Computed values

Formula  Symmetry  Case  Theory  Result
trigonal Ge1 S7 Sb3 Sc1  P3m1  [0001] axis strained uniaxially by -3%  DFT-LDA  cell volume per atom 21.2 A^3/atom
NbWSi4  Amm2  +2.4% biaxial strain in the (010) plane  r2SCAN meta-GGA  lattice parameter a 4.145 Å; unit-cell parameter b 3.242 Å; c 13.08 Å; volumetric mass density 7.348 g/cm^3; mean distance to the closest neighbouring atom 2.620 Å; min. Si–1NN distance 2.585 Å
ScIn2AlO6  R3  -  MACE-MPA-0 (machine-learned potential)  Voigt–Reuss–Hill shear modulus 80.78 GPa; E_VRH 209.2 GPa; elastic modulus C11 307.4 GPa; elastic modulus C12 139.7 GPa; elastic modulus C13 102.9 GPa; elastic modulus C33 241.7 GPa
trigonal As2 In3 P1  P3m1  [0001] axis strained uniaxially by -1%  DFT (PBE)  cell volume per atom 28.4 A^3/atom
tetragonal Ba1 O2 Sn1  P4mm  (001)-plane biaxial strain: -2.25%, cell clamped out of plane  PET-OMAD-S (machine-learned potential)  strain energy 11.20 meV/atom; half-trace of the in-plane stress tensor (compression negative) -4.811 GPa
trigonal Cd1 S2 Te1 Zn2  P3m1  (11-20)-plane biaxial strain: +1%, cell clamped out of plane  Stillinger-Weber (force field)  strain energy 2.786 meV/atom; half-trace of the in-plane stress tensor (compression negative) 1.798 GPa
trigonal Ga1 P2 Y1  P3m1  -  DFT (PBE)  wavenumber of the lowest-lying optical phonon at the Brillouin zone centre (negative if imaginary) 45.14 cm^-1
orthorhombic Si4 V1 W1  Cmmm  -  r2SCAN meta-GGA  formation enthalpy -0.35 eV atom⁻¹